[ωB97M-V//PBE0-D3(BJ)] gas-phase reaction VBr4 + NH3 → VBr3(NH2) + HBr (remark: not checked against measurements): Gibbs energy of reaction at 500 K and 1 bar = 20 kJ/mol, Gibbs energy of reaction at 700 K and 1 bar = 15 kJ/mol
[ωB97M-V//PBE0-D3(BJ)] gas-phase reaction Ni(CO)3(PH3) → Ni(CO)2(PH3) + CO (remark: this method missed its lab check; unsure, as CCSD(T) disagrees): Gibbs energy of reaction at 500 K and 1 bar = 23 kJ/mol, Gibbs energy of reaction at 700 K and 1 bar = -10 kJ/mol
[ωB97M-V//PBE0-D3(BJ)] gas-phase reaction Mo(CO)5(PF3) → Mo(CO)4(PF3) + CO (remark: this method missed its lab check): Gibbs energy of reaction at 500 K and 1 bar = 77 kJ/mol, Gibbs energy of reaction at 700 K and 1 bar = 44 kJ/mol